First-principles data

aqueous [Hg(C10H12N2O8)(H2O)]²⁻ (distorted capped trigonal prismatic, singlet, ligand bound by 2 amine N and 4 carboxyl O; ligand, in any protonation state: ethylenediaminetetraacetate) was studied in ωB97M-V/SMD//B3LYP-D4 with no outer waters, where its lowest Hg–O(carboxyl) Wiberg bond index equals 0.05, its max WBI(Hg–O_carboxyl) equals 0.14, its Hg–ligand Wiberg bond order (amine N donor) equals 0.13 and its WBI for the Hg–O_water bond equals 0.06.